First-principles data

r2SCAN predicts that Hf2NiFeO6 (R3) has a volume per atom of 11.4 A^3/atom.
HSE06 predicts that Ti4MgCaO10 (Amm2) (ε = +1% along [001], all other strain components zero) has a calculated VBM–CBM gap of 4.66 eV.
WC gives Co2PtNi3 (P3m1) (-2.4% biaxial strain in the (0001) plane) a density of electronic states g(E) within roughly 0.2 eV on either side of the Fermi level of 1.166 states/eV per atom, a spin polarization P close to the Fermi level of -70.34 %, a largest on-site spin moment of 1.762 μ_B, an energy difference ΔE with respect to the unstrained lattice of 22.77 meV per atom and an average of the two in-plane principal stresses (tension taken as positive) of -13.62 GPa.
HSE06 gives HgSr3Sb2O9 (P-3m1) a volume per atom of 14.1 A^3/atom.
SevenNet-0 (machine-learned potential) gives Zr4FeCu3 (P4/mmm) (remark: doubtful: it relaxed to a cell whose proportions differ from the given one's by over 8%) a Voigt–Reuss–Hill shear modulus of 24.07 GPa, an E_VRH of 67.87 GPa, a C11 of 146.3 GPa, a C12 of 120.6 GPa, a C13 of 112.0 GPa and a C33 of 146.1 GPa.
PBEsol predicts that In2AgAu9 (P4/mmm) has a volume per atom of 17.6 A^3/atom.
PBEsol gives In2Cu9Ge (I4/mmm) (I4/mmm site ordering, fraction of unlike pairs = 67%) a volume per atom of 13.2 A^3/atom.
r2SCAN predicts that MnLi2SiSe4 (I-42m) ((001) in-plane biaxial strain of +2.25%, no out-of-plane cell relaxation) (remark: doubtful) has a mh* (harmonic average over directions) of 1.455 m_0.
HSE06 gives Cd3SbBr3 (Pm-3m) (-2.4% biaxial strain in the (111) plane) a calculated VBM–CBM gap of 0.00 eV.
r²SCAN+rVV10 predicts that Ta5WRu6 (Immm) has a volume per atom of 15.5 A^3/atom.
MS1 gives AmS2 (P2_1/m) (remark: not the ground state) a net spin moment of 0.00 μ_B/atom.
LDA predicts that C8H8O2Te2 (P-1) (under 1.5 GPa pressure) has a density of electronic states g(E) within roughly 0.4 eV on either side of the Fermi level of 0.092 states/eV per atom.
BLYP predicts that InGaZnO4 (R3m) (-3% biaxial strain in the (11-20) plane) has a volume per atom of 12.3 A^3/atom.
PET-OMat-S (machine-learned potential) gives CoNiCaC2 (I-4m2) (remark: without LO-TO splitting) a highest Γ-point phonon frequency of 510 cm-1.
WC gives AgGaTe2 (Amm2) (remark: doubtful: it includes the strain energy of another functional's geometry) a formation enthalpy of -0.06 eV per atom. In experiments on AgGaTe2 (I-42d), the formation enthalpy is -140.2 kJ/mol.
SevenNet-l3i5 (machine-learned potential) gives ZnPd3Sr2Ge4 (P-4m2) a volume per atom of 20.5 A^3/atom.
PBEsol gives CoScBaO6 (P312) (at the lattice parameters of BaScIrO6) a density of electronic states g(E) within roughly 0.2 eV on either side of the Fermi level of 0.611 states/eV per atom, a spin polarization P close to the Fermi level of -99.89 % and a largest on-site spin moment of 1.540 μ_B.
PBEsol predicts that LaMnIrP2 (F222) has a calculated VBM–CBM gap of 0.00 eV.
r²SCAN+D3(BJ) predicts that ZrSnTiS3Se3 (R3) has a conduction-band effective mass of 0.74 m_0.
LDA gives In3GaAs3P (P4/mmm) (-2.4% biaxial strain in the (001) plane) a density of electronic states g(E) within roughly 0.2 eV on either side of the Fermi level of 0.532 states/eV per atom.
r2SCAN gives Ni2Cu2LiLa (P-3m1) a volume per atom of 15.7 A^3/atom.
PBEsol gives SnRh2U2 (P4/mbm) (biaxially strained by +3% in the (001) plane) a volume per atom of 20.1 A^3/atom.
PBEsol predicts that ordered Hf0.5Zr0.5Ga (I4_1md) has an energy difference ΔE with respect to the I-4m2 ordered configuration of -0.053 meV per atom.
HSE06+BSE predicts that C14H14N4O6 (P-1) (uniaxial strain ∥ [100]: -1.5%) has a lowest direct exciton binding energy of 1.417 eV.
r2SCAN predicts that Al3Pd4La2Si (P-4m2) (biaxially strained by +1.6% in the (100) plane) has a volume per atom of 19.7 A^3/atom.
r2SCAN predicts that La3Co2O7 (I4/mmm) has a formation enthalpy of -2.77 eV per atom.
r²SCAN+D3(BJ) predicts that AlPGeS (P3m1) has a mh* (harmonic average over directions) of 0.451 m_0, a Voigt–Reuss–Hill shear modulus of 23.92 GPa, an E_VRH of 59.23 GPa, a C11 of 142.6 GPa and a C12 of 32.17 GPa.
HSE06 gives InFe2Ti (P4/mmm) (AFM ↑↑↓↓) a calculated VBM–CBM gap of 0.00 eV.
HSE06 gives Zr4Pt4SnGeSi2 (Pm) (+2.4% uniaxial strain along [001]) an a-axis length of 7.559 Å, a b lattice parameter of 4.328 Å, a lattice constant c of 7.747 Å, a crystallographic density Dx of 9.728 g/cm^3, an average nearest-neighbour interatomic distance of 2.644 Å and a shortest center-to-vertex distance in the Ge coordination polyhedron of 2.645 Å.
HSEsol predicts that LiMgBN2 (I-4m2) has a bulk modulus B of 90 GPa.
r2SCAN predicts that HgPbS2 (C2/m) has a volume per atom of 23.8 A^3/atom.
r2SCAN gives FeCu2GeSe4 (Pmn2_1) (remark: not the ground state) a net spin moment of 0.50 μ_B/atom.